{"formula": "oxygen vacancy near the a-SiO₂/a-InGaZnO₄ interface", "case": "2.2 Å deep in the a-InGaZnO₄ layer measured from interface 1, bonded to 1 Ga, 1 In and 1 Zn", "xc": "TASK", "remark": "one site in one model; a metastable level in HSE06; the same calculation in HSE06 missed its lab check", "transition level above valence band of amorphous InGaZnO4 (+1/0) [eV]": 1.12}
{"formula": "oxygen vacancy with incorporated nitrogen near the interface between amorphous Al₂O₃ and the amorphous InGaZnO₄ beneath it", "case": "2.4 angstroms inside the InGaZnO₄ (amorphous) from interface 1", "xc": "TASK", "remark": "one site in one model; the glass itself may hold the carrier; a nearby site is lower; a lower state of another sort isn't counted; includes a wider rearrangement of the stack; the same calculation in HSE06 missed its lab check", "transition level above valence band of amorphous InGaZnO4 (+2/+1) [eV]": 0.69}